First-principles data

r2SCAN with spin–orbit coupling + Boltzmann transport with a constant relaxation time predicts that CaAu (Cmcm, #63) (r²SCAN geometry, a < c < b setting) (remark: the same calculation in r2SCAN missed its lab check on Hall coefficients for a constant mean free path; a component's sign depends on the scattering that is assumed) has a normal Hall coefficient at 295 K (low field along a, negative for n-type conduction) of -1.13 ×10⁻¹⁰ m³/C, an ordinary Hall coefficient R0 at 295 K in a weak field parallel to b (negative for electron-like carriers) of 0.365 ×10⁻¹⁰ m³/C, a weak-field ordinary Hall constant at 295 K for a c-axis field (positive if hole-like) of 0.689 ×10⁻¹⁰ m³/C and a direction-averaged ordinary low-field Hall coefficient RH at 295 K (negative for electrons) of -0.026 ×10⁻¹⁰ m³/C.
r2SCAN with spin–orbit coupling + Boltzmann transport with a constant relaxation time predicts that Pd5CdSe (P4/mmm) (r2SCAN structure) (remark: the same calculation in r2SCAN missed its lab check on Hall coefficients for a constant mean free path; a component's sign depends on the scattering that is assumed) has a normal Hall coefficient at 295 K (low field along a, negative for n-type conduction) of 5.16 ×10⁻¹⁰ m³/C, a weak-field ordinary Hall constant at 295 K for a c-axis field (positive if hole-like) of 1.12 ×10⁻¹⁰ m³/C and a direction-averaged ordinary low-field Hall coefficient RH at 295 K (negative for electrons) of 3.82 ×10⁻¹⁰ m³/C.
HSE06 + Boltzmann transport with a constant mean free path gives D019 Mg0.25Cd0.75 (P63/mmc, #194) (r²SCAN geometry) (remark: the same calculation in r2SCAN missed its lab check) a normal Hall coefficient at 295 K (low field along a, negative for n-type conduction) of 1.54 ×10⁻¹⁰ m³/C, a weak-field ordinary Hall constant at 295 K for a c-axis field (positive if hole-like) of 0.533 ×10⁻¹⁰ m³/C and a direction-averaged ordinary low-field Hall coefficient RH at 295 K (negative for electrons) of 1.20 ×10⁻¹⁰ m³/C.
r2SCAN with spin–orbit coupling + Boltzmann transport with a constant relaxation time gives pyrite-type osmium dioxide (r²SCAN geometry) (remark: the same calculation in r2SCAN missed its lab check on Hall coefficients for a constant mean free path) an ordinary Hall coefficient R0 in the weak-field limit at 295 K (negative for electron-like carriers) of 5.12 ×10⁻¹⁰ m³/C.
r2SCAN + Boltzmann transport with a constant relaxation time predicts that Sr2Bi3 (Pnna) (r2SCAN structure, axes c < b < a) (remark: this method missed its lab check on Hall coefficients for a constant mean free path; without dispersion, so weakly bound layers or chains may lie too far apart; so anisotropic that a polycrystal's value can lie far from the mean) has a normal Hall coefficient at 295 K (low field along a, negative for n-type conduction) of 3.31 ×10⁻¹⁰ m³/C, an ordinary Hall coefficient R0 at 295 K in a weak field parallel to b (negative for electron-like carriers) of -14.0 ×10⁻¹⁰ m³/C, a weak-field ordinary Hall constant at 295 K for a c-axis field (positive if hole-like) of -11.9 ×10⁻¹⁰ m³/C and a direction-averaged ordinary low-field Hall coefficient RH at 295 K (negative for electrons) of -7.51 ×10⁻¹⁰ m³/C.
PBEsol + Boltzmann transport with a constant relaxation time predicts that CaAu2Si2 (I4/mmm, #139) (r²SCAN geometry) (remark: the same calculation in r2SCAN missed its lab check on Hall coefficients for a constant mean free path) has a normal Hall coefficient at 295 K (low field along a, negative for n-type conduction) of -0.082 ×10⁻¹⁰ m³/C, a weak-field ordinary Hall constant at 295 K for a c-axis field (positive if hole-like) of -0.172 ×10⁻¹⁰ m³/C and a direction-averaged ordinary low-field Hall coefficient RH at 295 K (negative for electrons) of -0.112 ×10⁻¹⁰ m³/C.
r2SCAN + Boltzmann transport with a constant mean free path gives cubic Laves phase NbBe2 (r²SCAN geometry) (remark: this method missed its lab check; the bands' parts of the mean Hall coefficient nearly cancel, so unequal scattering could change even its sign) an ordinary Hall coefficient R0 in the weak-field limit at 295 K (negative for electron-like carriers) of 3.46 ×10⁻¹⁰ m³/C.
r2SCAN with spin–orbit coupling + Boltzmann transport with a constant mean free path gives LiRhSn4 (I4/mcm, #140) (r²SCAN geometry) (remark: the same calculation in r2SCAN missed its lab check; a component's sign depends on the scattering that is assumed; may not be converged; so anisotropic that a polycrystal's value can lie far from the mean) a normal Hall coefficient at 295 K (low field along a, negative for n-type conduction) of -4.54 ×10⁻¹⁰ m³/C, a weak-field ordinary Hall constant at 295 K for a c-axis field (positive if hole-like) of 5.36 ×10⁻¹⁰ m³/C and a direction-averaged ordinary low-field Hall coefficient RH at 295 K (negative for electrons) of -1.24 ×10⁻¹⁰ m³/C.
HSE06 + Boltzmann transport with a constant mean free path predicts that SrPd2Bi2 (P4/nmm, #129) (r²SCAN geometry) (remark: the same calculation in r2SCAN missed its lab check; without dispersion, so weakly bound layers or chains may lie too far apart; a component's sign depends on the scattering that is assumed; so anisotropic that a polycrystal's value can lie far from the mean) has a normal Hall coefficient at 295 K (low field along a, negative for n-type conduction) of 3.65 ×10⁻¹⁰ m³/C, a weak-field ordinary Hall constant at 295 K for a c-axis field (positive if hole-like) of 1.43 ×10⁻¹⁰ m³/C and a direction-averaged ordinary low-field Hall coefficient RH at 295 K (negative for electrons) of 2.91 ×10⁻¹⁰ m³/C.
HSE06 + Boltzmann transport with a constant relaxation time predicts that alpha-pentatantalum trisilicide (r²SCAN geometry) (remark: the same calculation in r2SCAN missed its lab check on Hall coefficients for a constant mean free path) has a normal Hall coefficient at 295 K (low field along a, negative for n-type conduction) of -4.29 ×10⁻¹⁰ m³/C, a weak-field ordinary Hall constant at 295 K for a c-axis field (positive if hole-like) of -7.21 ×10⁻¹⁰ m³/C and a direction-averaged ordinary low-field Hall coefficient RH at 295 K (negative for electrons) of -5.27 ×10⁻¹⁰ m³/C.
RPBE + Boltzmann transport with electron-phonon scattering gives Li2MgIn (Fm-3m, #225) (remark: the same calculation in r2SCAN missed its lab check on Hall coefficients for a constant mean free path) an ordinary Hall coefficient R0 in the weak-field limit at 295 K (negative for electron-like carriers) of 1.15 ×10⁻¹⁰ m³/C and a lattice-scattering-limited Hall mobility at 295 K of 11 cm²/Vs.
LAK + Boltzmann transport with a constant mean free path gives C14 Laves phase Li2Ca (P63/mmc, #194) (r²SCAN geometry) (remark: the same calculation in r2SCAN missed its lab check; a component's sign depends on the scattering that is assumed) a normal Hall coefficient at 295 K (low field along a, negative for n-type conduction) of 0.080 ×10⁻¹⁰ m³/C, a weak-field ordinary Hall constant at 295 K for a c-axis field (positive if hole-like) of -1.82 ×10⁻¹⁰ m³/C and a direction-averaged ordinary low-field Hall coefficient RH at 295 K (negative for electrons) of -0.555 ×10⁻¹⁰ m³/C.
r2SCAN with spin–orbit coupling + Boltzmann transport with a constant mean free path predicts that CaTl3 (Pm-3m, #221) (r²SCAN geometry) (remark: the same calculation in r2SCAN missed its lab check) has an ordinary Hall coefficient R0 in the weak-field limit at 295 K (negative for electron-like carriers) of -2.48 ×10⁻¹⁰ m³/C.
PBEsol + Boltzmann transport with a constant mean free path predicts that AgMo6Se8 Chevrel phase (r²SCAN geometry) (remark: the same calculation in r2SCAN missed its lab check) has a normal Hall coefficient at 295 K (low field along a, negative for n-type conduction) of -1.85 ×10⁻¹⁰ m³/C, a weak-field ordinary Hall constant at 295 K for a c-axis field (positive if hole-like) of -8.40 ×10⁻¹⁰ m³/C and a direction-averaged ordinary low-field Hall coefficient RH at 295 K (negative for electrons) of -4.04 ×10⁻¹⁰ m³/C.
LAK + Boltzmann transport with a constant mean free path predicts that Re3Ge7 (Cmcm, #63) (r2SCAN-relaxed structure, a < b < c) (remark: the same calculation in r2SCAN missed its lab check; so anisotropic that a polycrystal's value can lie far from the mean) has a normal Hall coefficient at 295 K (low field along a, negative for n-type conduction) of -68.2 ×10⁻¹⁰ m³/C, an ordinary Hall coefficient R0 at 295 K in a weak field parallel to b (negative for electron-like carriers) of -6.82 ×10⁻¹⁰ m³/C, a weak-field ordinary Hall constant at 295 K for a c-axis field (positive if hole-like) of -3.26 ×10⁻¹⁰ m³/C and a direction-averaged ordinary low-field Hall coefficient RH at 295 K (negative for electrons) of -26.1 ×10⁻¹⁰ m³/C.
PBEsol + Boltzmann transport with a constant relaxation time gives eta2-CuAl (structure optimized with r2SCAN, axes chosen so that a > c > b) (remark: the same calculation in r2SCAN missed its lab check on Hall coefficients for a constant mean free path) a direction-averaged ordinary low-field Hall coefficient RH at 295 K (negative for electrons) of 0.715 ×10⁻¹⁰ m³/C.
r2SCAN + Boltzmann transport with a constant mean free path predicts that La2Ni2I (P-6m2, #187) (r²SCAN geometry) (remark: this method missed its lab check; without dispersion, so weakly bound layers or chains may lie too far apart; the mean Hall coefficient's sign depends on the scattering that is assumed; the bands' parts of the mean Hall coefficient nearly cancel, so unequal scattering could change even its sign; so anisotropic that a polycrystal's value can lie far from the mean) has a normal Hall coefficient at 295 K (low field along a, negative for n-type conduction) of -3.73 ×10⁻¹⁰ m³/C, a weak-field ordinary Hall constant at 295 K for a c-axis field (positive if hole-like) of 6.73 ×10⁻¹⁰ m³/C and a direction-averaged ordinary low-field Hall coefficient RH at 295 K (negative for electrons) of -0.244 ×10⁻¹⁰ m³/C.
PBEsol + Boltzmann transport with a constant relaxation time gives PtPb3Bi (P42/mnm, #136) (r²SCAN geometry) (remark: the same calculation in r2SCAN missed its lab check on Hall coefficients for a constant mean free path; without dispersion, so weakly bound layers or chains may lie too far apart; the mean Hall coefficient's sign depends on the scattering that is assumed) a normal Hall coefficient at 295 K (low field along a, negative for n-type conduction) of -0.722 ×10⁻¹⁰ m³/C, a weak-field ordinary Hall constant at 295 K for a c-axis field (positive if hole-like) of -3.48 ×10⁻¹⁰ m³/C and a direction-averaged ordinary low-field Hall coefficient RH at 295 K (negative for electrons) of -1.64 ×10⁻¹⁰ m³/C.
HSE06 + Boltzmann transport with a constant mean free path gives B2 nickel monoaluminide (Pm-3m, #221) (r²SCAN geometry) (remark: the same calculation in r2SCAN missed its lab check) an ordinary Hall coefficient R0 in the weak-field limit at 295 K (negative for electron-like carriers) of 0.578 ×10⁻¹⁰ m³/C.
r2SCAN with spin–orbit coupling + Boltzmann transport with a constant mean free path gives C15 Au2Bi (r²SCAN geometry) (remark: the same calculation in r2SCAN missed its lab check) an ordinary Hall coefficient R0 in the weak-field limit at 295 K (negative for electron-like carriers) of 3.11 ×10⁻¹⁰ m³/C.
r2SCAN + Boltzmann transport with a constant relaxation time gives B2 PdAl (Pm-3m) (r2SCAN structure) (remark: this method missed its lab check on Hall coefficients for a constant mean free path) an ordinary Hall coefficient R0 in the weak-field limit at 295 K (negative for electron-like carriers) of 0.460 ×10⁻¹⁰ m³/C.
r2SCAN + Boltzmann transport with a constant relaxation time predicts that Pd5SnP (P4/mmm, #123) (r²SCAN geometry) (remark: this method missed its lab check on Hall coefficients for a constant mean free path; the mean Hall coefficient's sign depends on the scattering that is assumed) has a normal Hall coefficient at 295 K (low field along a, negative for n-type conduction) of 1.92 ×10⁻¹⁰ m³/C, a weak-field ordinary Hall constant at 295 K for a c-axis field (positive if hole-like) of -1.02 ×10⁻¹⁰ m³/C and a direction-averaged ordinary low-field Hall coefficient RH at 295 K (negative for electrons) of 0.936 ×10⁻¹⁰ m³/C.
r2SCAN + Boltzmann transport with a constant relaxation time predicts that Ba2Bi (I4/mmm, #139) (r²SCAN geometry) (remark: this method missed its lab check on Hall coefficients for a constant mean free path; without dispersion, so weakly bound layers or chains may lie too far apart; the mean Hall coefficient's sign depends on the scattering that is assumed; so anisotropic that a polycrystal's value can lie far from the mean) has a normal Hall coefficient at 295 K (low field along a, negative for n-type conduction) of 21.6 ×10⁻¹⁰ m³/C, a weak-field ordinary Hall constant at 295 K for a c-axis field (positive if hole-like) of -4.67 ×10⁻¹⁰ m³/C and a direction-averaged ordinary low-field Hall coefficient RH at 295 K (negative for electrons) of 12.9 ×10⁻¹⁰ m³/C.
HSE06 + Boltzmann transport with a constant mean free path gives Zr2Al4C5 (R-3m, #166) (r²SCAN geometry) (remark: the same calculation in r2SCAN missed its lab check; so anisotropic that a polycrystal's value can lie far from the mean) a normal Hall coefficient at 295 K (low field along a, negative for n-type conduction) of 19.3 ×10⁻¹⁰ m³/C, a weak-field ordinary Hall constant at 295 K for a c-axis field (positive if hole-like) of -7.87 ×10⁻¹⁰ m³/C and a direction-averaged ordinary low-field Hall coefficient RH at 295 K (negative for electrons) of 10.3 ×10⁻¹⁰ m³/C.